Calculations on C on O's site in α-Ga2O3 (R-3c) (charge +4, C relaxed off the site, like an interstitial beside a vacancy) with DFT (PBEsol) yield an on-site force constant of C along the softest direction of 7.0 eV/Å², a middle eigenvalue of the on-site force-constant matrix of C of 35.8 eV/Å² and an on-site spring constant k_max of carbon in the direction of greatest stiffness of 44.7 eV/Å².
Calculations on C substituting for Be (C_Be) in α-beryllium oxide (-4 charge state, C relaxes to an interstitial-like position next to the vacated site) with DFT (PBEsol) yield an on-site force constant of C along the softest direction of 18.0 eV/Å², a middle eigenvalue of the on-site force-constant matrix of C of 30.9 eV/Å² and an on-site spring constant k_max of carbon in the direction of greatest stiffness of 46.2 eV/Å².